Simulation summary

NiSnO₃ (nickel tin oxide) (R3c, #161) | r2SCAN+U | largest atomic moment: 1.68 μB | magnetisation: 0.00 T | lead of parallel spins over the best other order: -17.3 meV per magnetic atom
MgV₈O₂₀ (magnesium vanadium oxide) (Pm, #6) | r2SCAN+rVV10 (remark: the magnetic order is undecided) | largest atomic moment: 0.40 μB | magnetisation: 0.07 T | size of the spin polarisation at Fermi level: 100 % | lead of parallel spins over the best other order: 0.0 meV per magnetic atom
Mn₅Pt₂S₁₂ (manganese platinum sulfide) (I4₁/amd, #141) | r²SCAN (remark: the magnetic order is undecided) | largest atomic moment: 3.93 μB | magnetisation: 0.14 T | size of the spin polarisation at Fermi level: 16 %
LaYIrO5 (C2/m) | r²SCAN | largest atomic moment: 1.01 μB | magnetisation: 0.00 T | lead of parallel spins over the best other order: -27 meV per magnetic atom
Ti8Si (Cm) | r²SCAN (remark: the magnetic order is undecided) | largest atomic moment: 0.74 μB | magnetisation: 0.00 T | size of the spin polarisation at Fermi level: 4 % | lead of parallel spins over the best other order: -1 meV per magnetic atom
Cr₆Pt intermetallic (I4/mmm, #139) | r²SCAN | largest atomic moment: 2.88 μB | magnetisation: 0.00 T | size of the spin polarisation at Fermi level: 0.00 %
Ni₂Bi intermetallic (Pmma, #51) | r2SCAN+rVV10 (remark: the magnetic order is undecided) | largest atomic moment: 0.86 μB | magnetisation: 0.27 T | size of the spin polarisation at Fermi level: 64 % | lead of parallel spins over the best other order: 0.0 meV per magnetic atom
Mn2SnSiO6 (I41/acd) | r2SCAN+U+rVV10 (remark: the magnetic order is undecided) | largest atomic moment: 4.35 μB | magnetisation: 0.00 T | lead of parallel spins over the best other order: -14 meV per magnetic atom
GeMo₂N₄ (Aem2, #39) | r²SCAN | largest atomic moment: 0.94 μB | magnetisation: 0.00 T | size of the spin polarisation at Fermi level: 0.00 % | lead of parallel spins over the best other order: -168.8 meV per magnetic atom
YFe₂GeSi (I4mm, #107) | r²SCAN | largest atomic moment: 2.67 μB | magnetisation: 0.74 T | size of the spin polarisation at Fermi level: 11 % | lead of parallel spins over the best other order: 37 meV per magnetic atom
TiMo₂In intermetallic (P4₂/mmc, #131) | r²SCAN | largest atomic moment: 0.31 μB | magnetisation: 0.00 T | size of the spin polarisation at Fermi level: 0.00 % | lead of parallel spins over the best other order: -5 meV per magnetic atom
Ni₂V₂O₇ (nickel vanadium oxide) (Fdd2, #43) | r2SCAN+U | largest atomic moment: 1.68 μB | magnetisation: 0.00 T | lead of parallel spins over the best other order: -1 meV per magnetic atom
Cr2SnSe5 (Cmc21) | r2SCAN+rVV10 | largest atomic moment: 2.90 μB | magnetisation: 0.00 T | lead of parallel spins over the best other order: -9 meV per magnetic atom
MnSnVO₆ (manganese tin vanadium oxide) (P2₁/c, #14) | r2SCAN+U+rVV10 (remark: the magnetic order is undecided) | largest atomic moment: 4.01 μB | magnetisation: 0.00 T | lead of parallel spins over the best other order: 0.0 meV per magnetic atom
NaV₃O₆ (sodium vanadium oxide) (P6₃/m, #176) | r²SCAN | largest atomic moment: 1.11 μB | magnetisation: 0.44 T | size of the spin polarisation at Fermi level: 100 % | lead of parallel spins over the best other order: 46 meV per magnetic atom
Mn3InAl5 (P4/nmm) | r²SCAN | largest atomic moment: 3.26 μB | lead of parallel spins over the best other order: -28 meV per magnetic atom
Sc₆Ge (scandium germanide) (C2/m, #12) | r²SCAN | largest atomic moment: 0.29 μB | magnetisation: 0.06 T | size of the spin polarisation at Fermi level: 16 % | lead of parallel spins over the best other order: 4 meV per magnetic atom
Re4MnAlB2 (P-6m2) | r²SCAN | largest atomic moment: 3.18 μB | magnetisation: 0.00 T | size of the spin polarisation at Fermi level: 0.00 % | lead of parallel spins over the best other order: -30 meV per magnetic atom
Fe₂SBr₂ (Pnma, #62) | r2SCAN+rVV10 | largest atomic moment: 3.37 μB | magnetisation: 0.00 T | lead of parallel spins over the best other order: -98 meV per magnetic atom
Nb2MoO7 (C2/c) | HSE06+D3 (remark: the magnetic order is undecided) | largest atomic moment: 1.11 μB | magnetisation: 0.20 T | lead of parallel spins over the best other order: 0.0 meV per magnetic atom
MnGeN2 (Pmc21) | r²SCAN | largest atomic moment: 3.78 μB | magnetisation: 0.00 T | lead of parallel spins over the best other order: -304.4 meV per magnetic atom; vs observed: MnGeN2 (phase not stated): ordered moment = 4.8 μB (for Mn, 4.2 K)
Fe₇(BF₄)F₂₀ (P1, #1) | r2SCAN+U | largest atomic moment: 4.08 μB | magnetisation: 0.14 T | lead of parallel spins over the best other order: -125 meV per magnetic atom
Mn₄CN (P4₁22, #91) | r2SCAN+rVV10 | largest atomic moment: 3.20 μB | magnetisation: 0.00 T | size of the spin polarisation at Fermi level: 0.00 % | lead of parallel spins over the best other order: -155 meV per magnetic atom
La2NbO5 (C2/m) | r²SCAN (remark: the magnetic order is undecided) | largest atomic moment: 0.15 μB | size of the spin polarisation at Fermi level: 81 % | lead of parallel spins over the best other order: 0.0 meV per magnetic atom
Cs3MnCl5 (I4/mcm) | r2SCAN+U (remark: the magnetic order is undecided) | largest atomic moment: 4.31 μB | magnetisation: 0.18 T | lead of parallel spins over the best other order: 0.0 meV per magnetic atom
Mg₂Cr₅C₃ (magnesium chromium carbide) (P2₁/m, #11) | r²SCAN (remark: the magnetic order is undecided) | largest atomic moment: 2.34 μB
Mn₅Ge (manganese germanide) (Cmmm, #65) | r²SCAN (remark: the magnetic order is undecided) | largest atomic moment: 3.72 μB | magnetisation: 0.33 T | size of the spin polarisation at Fermi level: 2 %
Mg₄Co₈Si₁₆O₃₉ClF₉ (P1, #1) | r2SCAN+U+rVV10 (remark: the magnetic order is undecided) | largest atomic moment: 2.63 μB | magnetisation: 0.27 T | lead of parallel spins over the best other order: 0.0 meV per magnetic atom
Ni6MoO8 (Fm-3m) | r2SCAN+U | largest atomic moment: 1.67 μB | magnetisation: 0.16 T | lead of parallel spins over the best other order: -86 meV per magnetic atom
CoHfS3 (P3m1) | r2SCAN+rVV10 (remark: the magnetic order is undecided) | largest atomic moment: 2.15 μB | magnetisation: 0.00 T | size of the spin polarisation at Fermi level: 5 % | lead of parallel spins over the best other order: -114 meV per magnetic atom
TiWFe₃Be intermetallic (P6₃mc, #186) | PBEsol (remark: the magnetic order is undecided) | largest atomic moment: 1.32 μB | magnetisation: 0.00 T | size of the spin polarisation at Fermi level: 0.00 % | lead of parallel spins over the best other order: -2 meV per magnetic atom
Ca₄NiO₅ (calcium nickel oxide) (Imm2, #44) | r2SCAN+U | largest atomic moment: 1.65 μB | magnetisation: 0.00 T | lead of parallel spins over the best other order: -30 meV per magnetic atom